compound; system; functional; remark; result
amorphous As17Ge6Se56Te21; -; r²SCAN+rVV10; a learned potential made the glass; "material density 4.713 g/cm3; elastic modulus 16.674 GPa; average coordination number 2.327; bond length averaged over all bonds 2.483 Å; E_form -0.014 eV atom⁻¹"
63.6Ta₂O₅–23.4Al₂O₃–13.1ZrO₂ glass (mol%); -; r²SCAN+rVV10; a learned potential made the glass; "optical dielectric constant 3.90; static dielectric constant 16.4"
Si₈₁N₁₂O₇ glass (2.475 g/cm3); -; r²SCAN+rVV10; "a learned potential made the glass; this method failed its lab check; its conductivities tend to be low"; "Allen–Feldman thermal conductivity κ_AF at 300 K 0.762 W m-1 K-1; thermal diffusivity at 300 K 0.426 mm²/s"
La₁₈.₁₈Si₁₈.₁₈O₆₃.₆₄ glass; substitutional phosphorus on the silicon site (P_Si); DFT-HSE06; "this method failed its lab check; a learned potential made the glass; the carrier often lies away from the defect"; "standard deviation over sites of the +1/0 transition level above the valence band edge 0.33 eV; standard deviation over sites of the 0/-1 transition level above the valence band edge 0.62 eV"
71.8HfO₂–28.2Sc₂O₃ glass (mol%); -; r²SCAN+rVV10; "a learned potential made the glass; this method failed its lab check; its conductivities tend to be low"; "AF thermal conductivity at 100 K 0.423 W m-1 K-1; AF thermal conductivity at 150 K 0.608 W m-1 K-1; AF thermal conductivity at 200 K 0.746 W m-1 K-1; AF thermal conductivity at 250 K 0.844 W m-1 K-1; AF thermal conductivity at 400 K 0.998 W m-1 K-1; AF thermal conductivity at 500 K 1.04 W m-1 K-1"
P₁₃Se₈₇ glass; -; r²SCAN+rVV10; "a learned potential made the glass; this method failed its lab check; its conductivities tend to be low"; AF thermal conductivity at 600 K 0.142 W m-1 K-1
amorphous Hf56Zr19Ta16Al9 oxide; -; r²SCAN with HSE06's shift; a learned potential made the glass; "theoretical E_Tauc 4.962 eV; n(633 nm) 2.103"
Y₀.₃₇Si₀.₃₃Al₀.₃O₁.₃₁₇N₀.₂₃₂ glass; -; r²SCAN+rVV10; "a learned potential made the glass; this method failed its lab check; its conductivities tend to be low"; "Allen–Feldman thermal conductivity κ_AF at 300 K 0.899 W m-1 K-1; thermal diffusivity at 300 K 0.407 mm²/s"